compound & symmetry & case & functional & remark & result \\
\hline
OH-terminated amorphous SiO2 (4.1 OH nm⁻²) & - & reaction O-H* + (O)2Ta(NMe2)3* → (O)3Ta(NMe2)2* + HNMe2 (later ligand exchange; following O-H* + Ta(NMe2)5 → O-Ta(NMe2)4* + HNMe2 and then O-H* + O-Ta(NMe2)4* → (O)2Ta(NMe2)3* + HNMe2; the grafted Ta is bonded to two O of the surface), 1.45 nm² supercell & rev-vdW-DF2//r²SCAN+rVV10 & r2SCAN+rVV10 missed its lab check on barriers; a higher saddle may lie on the way; one patch of a glass that a learned potential made & barrier height ΔE‡ 0.59 eV; Ea,rev (from adsorbed products) 0.79 eV; overall energy barrier including desorption (largest rise from any state to a subsequent one) 0.73 eV \\
AlSb:C (F-43m, [C] = 1.1×10²¹ cm⁻³, 6.25% of the Sb sublattice) & - & ordered neutral dopants, r2SCAN+rVV10 lattice parameters of the pristine host, spin-orbit coupling neglected & LAK on r²SCAN geometries & the same calculation in HSE06 missed its lab check & theoretical energy gap change due to doping, between the band edges of host character -0.093 eV \\
3C-SiC (F-43m) with Se on 6.25% of the C sites (3.0×10²¹ cm⁻³) & - & periodic array of neutral dopants, at the undoped r2SCAN lattice & r2SCAN & the same calculation in HSE06 missed its lab check & spin–orbit coupling (SOC) correction to the optical mass for rigid-band filling of the pure host to the same electron density 0.0 % \\
Ge dangling bond backed by Si_2Ge, with added H, in the interface region of SiO2 on a strain-relaxed Si0.5Ge0.5(001) substrate & - & d_int = 0.6 Å (in Si0.5Ge0.5, from interface #2) & r2SCAN & one site in one model; a lower structure may be missing; the same calculation in HSE06 missed its lab check & Eb(H) at constant q = 0 (vs. free H atom, Eb > 0 means bound) 3.19 eV; binding energy relative to an isolated H atom (positive if bound) with the Fermi level at the valence band maximum of Si0.5Ge0.5 3.19 eV; binding energy relative to an isolated H atom with the Fermi level at midgap of Si0.5Ge0.5 (positive = bound) 3.16 eV; H binding energy relative to the gas-phase atom (positive when bound, electron chemical potential at the Si0.5Ge0.5 CBM) 2.86 eV \\
pristine (110) surface of rutile TiO2 & - & ordered monolayer of the sulfonic acid C4H10O3S (R-SO3H → RSO3* + H*, R = butyl, H* on a surface anion), coverage 2.61 molecules nm⁻², 1 per surface cell & optB88-vdW on rev-vdW-DF2 geometries & this kind of calculation missed its lab check; sensitive to the slab's thickness; such changes were mostly too negative & work function change upon coating (vacuum level shift, no band bending) -1.39 eV \\
amorphous In-Ga oxide (In:Ga = 2:1) & - & In atom (bonded to 7 O; 3.20 Å from the defect) at interstitial H (charge +1; as a hydroxyl; nearest metals In at 2.3 Å, In at 2.6 Å, In at 2.7 Å, In at 2.7 Å and Ga at 3.0 Å) & r2SCAN & not checked against measurements; a learned potential made the glass; without the cell's charged background, about 0.2 eV higher per unit of positive charge; with the core hole its sign may differ & In 1s BE shift (initial state only) vs. mean In BE of the defect-free film 0.07 eV; initial-state contribution to the In 1s binding energy shift, referenced to the same atom with no defect present 0.04 eV \\
Si-doped MgZnO2 (Pmc2₁) with 3.12% of the Zn sites replaced by Si (6.6×10²⁰ cm⁻³) & - & long-range-ordered alloy, regularly spaced neutral dopants, constrained to the pristine r2SCAN cell, no SO coupling & TASK on r²SCAN geometries & not checked against measurements & εF − εc for the undoped host with a jellium background at matched electron concentration 1.033 eV \\
amorphous HfSiO4 & - & reaction Si-O + NH3 → Si-NH2 + H-O of one molecule with one Si-O bond, at one 1.62 Å bond picked as typical, with the attacked Si bonded to 4 O, and the leaving O to 2 Si at an angle of 138° to the bond & transition-state theory on r²SCAN+rVV10 & not checked against measurements; a learned potential made the glass; other bonds change too; the search is unsure in glasses with a metal; no tunnelling or back reaction & log10 of the rate in s⁻¹, normalized per bond, at the equilibrium gas loading for 1 bar and 400 °C -11.5; log10 of the rate in s⁻¹, normalized per bond, at the equilibrium gas loading for 1 bar and 900 °C -4.3 \\
reaction Ir(EtCp)(cod)* → Ir(EtCp)* + cod* on Ir(111) precovered with 3.7 CO per nm² & - & 1.61 nm² cell, cod: 1,5-cyclooctadiene & r²SCAN+rVV10//rev-vdW-DF2 & the same calculation in rev-vdW-DF2 missed its lab check on clean surfaces' barriers; the barrier may be too high, as the path starts above the reactants' lowest state; a lower path, on which other bonds change too, may exist; DFT didn't follow the whole path & activation energy (Ea) relative to the adsorbed reactant state 1.80 eV; ETS relative to the gas-phase reactant -0.01 eV \\
gaseous Mo(CO)3 & - & name: tricarbonylmolybdenum & binary-encounter-Bethe (BEB) theory on G0W0 levels//ωB97X-D3(BJ) & not checked against measurements & σ_max (total electron-impact ionization) 16.1 Å²; position of the maximum in the electron ionisation cross-section 81 eV \\
rutile magnesium fluoride & P42/mnm & Mg-site Nb, using elemental reference phases for the atomic chemical potentials & rev-vdW-DF2 with HSE06 band edges & not checked against measurements & formation energy with the Fermi level at midgap 4.07 eV; most stable charge state with the Fermi level at midgap 1 e \\
wurtzite zinc oxide & P63mc & Zn-site Ag paired with Zn-site In, global-minimum configuration found for each charge state & HSE06 & not checked against measurements & formation energy change ΔE_form of the defect in charge state 0 for a -1.5% hydrostatic change in cell volume 204 meV; formation energy change ΔE_form of the defect in charge state 0 for a +1.5% hydrostatic change in cell volume -199 meV; change in defect formation energy at -2% biaxial strain in the (001) plane for charge state 0 292 meV; change in defect formation energy at +2% biaxial strain in the (001) plane for charge state 0 -339 meV; formation energy at -1% strain under [100] uniaxial stress relative to the unstrained crystal, charge state 0, energetically most favourable orientation 42 meV; formation energy at +1% strain under [100] uniaxial stress relative to the unstrained crystal, charge state 0, energetically most favourable orientation -49 meV \\
the reaction SiH3N(CH3)2* → SiH2N(CH3)2* + H* on Ru/Si-terminated CsCl-type RuSi(110) precovered with 6.2 CO per nm² & - & 0.97 nm² cell & harmonic transition-state theory on RPBE//rev-vdW-DF2 & the surface itself rearranges; an adsorbed state may be short-lived; may be too fast, as any rise to the separated fragments isn't counted; the reactant is unbound in this method, so this means little & log₁₀ of the forward rate constant kf (s⁻¹) at 200 °C 6.9; log₁₀ of the forward rate constant kf (s⁻¹) at 300 °C 8.0; log₁₀ of the forward rate constant kf (s⁻¹) at 400 °C 8.8 \\
bare WC(0001), ending in W & - & ordered monolayer of the amine C8H19N (R-NH2 → RNH2*, R = octyl), coverage 3.9 molecules nm⁻², 2 per surface cell & optB88-vdW on rev-vdW-DF2 geometries & not checked against measurements; noisy by about 0.05 eV & φ (uncoated substrate) 5.10 eV \\
protolysis reaction MoF5(g) + (CH3)3CNH2(g) → Mo((CH3)3CNH)F4(g) + HF(g) & - & - & PBE0-D3(BJ)//ωB97X-D3(BJ) & the same calculation in ωB97M-V missed its lab check on activation energies & 298 K activation enthalpy for the doublet channel measured from the separated-reactant asymptote -21.0 kJ mol⁻¹ \\
ZrO2(001) (monoclinic, hydroxylated, 7.5 bridging OH/nm²) & - & band of the O-H stretch of OH bonded to Mo and two Zr (one mode per cell) at the reacting site after the step O-H* + MoO2Cl2 → O-MoO2Cl* + HCl, cell area 1.1 nm² & rev-vdW-DF2 & not checked against measurements; the product may have lower forms & out-of-plane IR intensity per cell 6.7 km/mol \\
Mg3CdTe4 & P-43m & C on Mg's site, an ordered alloy & r²SCAN+rVV10 with HSE06 band edges & such peaks were too low in GaN & Eem (radiative e⁻ capture, initial charge +1) 1.36 eV \\
4H-silicon carbide & - & Si-site Ga paired with C-site S, 4H polytype, charge +1, on the Si site with 4 C at 1.89 to 1.90 Å and the C site with 4 Si at 1.89 Å, atom: C with 3 Si at 1.85 to 1.86 Å and 1 Ga at 1.95 Å, 1.9 Å from the defect & r²SCAN ΔSCF & such values missed their lab check & C 1s BE shift referenced to the same crystallographic site in the pristine host -0.05 eV; C 1s core-level binding energy shift relative to the average over C sites in the perfect crystal -0.02 eV; C 1s initial-state CLS vs. the equivalent site in defect-free bulk 0.03 eV; final-state term of the C 1s CLS (referenced to the equivalent site in the defect-free bulk) -0.08 eV \\
all-amorphous Al2O3-on-InGa3Zn2O8 stack & - & In atom (bonded to 6 O at 2.05 to 2.49 Å; 2.5 Å from the defect's centre; 1.5 Å into the amorphous InGa3Zn2O8 from the interface) at an O vacancy with added 2 H (charge +2; 0.1 Å into the amorphous Al2O3 from the interface) in a stack & PBEsol ΔSCF on HSE06 geometries & atoms' shifts narrowly missed their lab check; one small model of the interface; includes a wider rearrangement of the stack & In 3d core-level shift (CLS) referenced to the same atom in the defect-free cell 0.72 eV; In 3d binding-energy shift excluding final-state screening, vs. the same atom with no defect 0.77 eV; core-hole screening contribution to the In 3d shift with respect to the same atom in the absence of the defect -0.05 eV \\
the reaction Al(CH3)Cl* → Al(CH3)* + Cl* on Al/Ru-terminated RuAl(110) & - & - & RPBE//rev-vdW-DF2 & this method puts whole depositions too far uphill & energy change of the surface reaction, each species adsorbed on its own 0.01 eV \\
gas-phase dissociative ionization e⁻ + SeCl(NEt2) → Se(NEt2)⁺ + Cl + 2 e⁻ & - & - & CCSD(T)//ωB97X-D3(BJ) & not checked against measurements & thermochemical threshold at 0 K 9.92 eV \\
molybdenum & Im-3m & Be impurity & RPBE on r²SCAN geometries & the same calculation in r2SCAN missed its lab check on differences between solutes & Q_vac (equilibrium, from the most stable site) 3.95 eV \\
fully H-covered Ge(111) surface (one terminal H per first-layer Ge) & - & band of the skeletal bend at Mo bonded to Cl, Ge and two O (one mode per cell) at the reacting site after the step Ge-H* + MoO2Cl2 → Ge-MoO2Cl* + HCl, cell area 1.2 nm² & rev-vdW-DF2 & the product may have lower forms & harmonic vibrational wavenumber ν̃ 314 1/cm \\
reaction 3 Al(CH3CH(CH2)CH3)3(g) + Ni(CH2CHCH2)Cp(g) → NiAl(s) + Al(CH3CH(CH2)CH3)2Cp(g) + Al(CH3CH(CH2)CH3)2(CH2CHCH2)(g) + 5 CH3C(CH2)CH3(g) + 5/2 H2(g) & - & - & CCSD(T) with measured sublimation enthalpies and rev-vdW-DF2's formation energy of the solid & - & ΔH(298 K) of reaction 1.56 eV \\
shorted W(110)/w-Al0.67Sc0.33N(0001)/Al(111) stack, listed bottom/film/top & - & 8 cation planes thick, ordered alloy with zigzag chains of the rarer cation, bcc W and fcc Al strained to fit the film, abrupt single-domain model & LDA on r²SCAN+rVV10 geometries & not checked against measurements; an electrode reconstructed; such voltages were far off in lab checks, mostly with the wrong sign & internal bias voltage at zero displacement field (top minus bottom electron barrier height) -0.15 V \\
amorphous ternary oxide containing indium and zinc in a mole ratio of 1 to 3 & - & O atom (bonded to 1 In and 3 Zn at 1.88 to 2.14 Å), quenched sample no. 5, free of defects & r2SCAN & such values missed their lab check; a learned potential made the glass & nuclear quadrupole coupling constant C_Q of ¹⁷O -2.71 MHz; electric-field-gradient (EFG) asymmetry η 0.89 \\
zinc-blende gallium phosphide & - & P-site O paired with Ga-site Zn, charge -1, spin 1/2, about Cs symmetry, nucleus: Ga with 4 P at 2.35 to 2.37 Å, 3.92 Å from the atom with the most spin, mean of 2 alike & PBEsol on HSE06 geometries & this charge is never the stable one & net spin within the atom's Voronoi cell 0.025 electrons \\
rock-salt magnesium oxide & - & Mg-site Rh, charge +2, spin 1/2, about D4h symmetry, nucleus: Mg with 6 O at 2.05 to 2.15 Å, 3.03 Å from the atom with the most spin, mean of 4 alike & DD-PBE0 on HSE06 geometries & the isotropic part lacks core polarization & A_iso(²⁵Mg) -1.55 MHz; ²⁵Mg axial hyperfine parameter b (A∥ = a + 2b) -0.32 MHz \\
Be-doped GaAlAs2 (P-4m2, 6.25% of Ga sites substituted, 6.8×10²⁰ cm⁻³) & - & long-range-ordered alloy, regularly spaced neutral dopants, constrained to the pristine r2SCAN cell, no SO coupling & r2SCAN & not checked against measurements & scattering potential of the dopant for valence band holes (product of cell volume and r.m.s. matrix element, wave vector change 0.55 Å⁻¹, 0.21 eV from the band edge) 15 eV Å³ \\
first-formed intermediate en route to Si-N bond rupture when H3PO4 attacks Si(NH2)3-NH2 (a cluster representing silicon nitride) in water & - & 4 further explicit waters, etchant at 1 mol/L, associative path; at this point: adduct & B3LYP-D4/C-PCM & - & Si–N distance to the leaving group 1.711 Å; new Si–O bond length 1.864 Å; entering group–reaction centre–leaving group bond angle 90 degrees \\
decomposition of N2O* into NO* and N* over Rh(111) with MeCp preadsorbed at 1.9 × 10¹⁴ cm⁻² & - & surface cell area 1.57 nm² & RPBE//rev-vdW-DF2 & the reactant is unbound in this method, so this means little & activation energy (Ea) relative to the adsorbed reactant state 0.56 eV \\
hydroxyl-covered monoclinic HfO2(-111) with OH densities of 2.3 nm⁻² (terminal) and 2.3 nm⁻² (bridging) & - & C atom (in C7H12NOZr; bonded to H, 2 C and Zr; one of 5 alike) of the adsorbed product of the step O-Zr(C5H5)(NMe2)2* + H2O → O-Zr(C5H5)(NMe2)(OH)* + HNMe2 (earlier: ZrCp(NMe2)3 binds at O-H and loses NMe2 as HNMe2), θ = 0.76 nm⁻² & PBEsol ΔSCF on r²SCAN+rVV10 geometries & its lab check passed, but had no case like this; the product may have lower forms & C 1s binding energy (referenced to the vacuum level of the adsorbate-free surface, calibrated to one measured line) 289.93 eV \\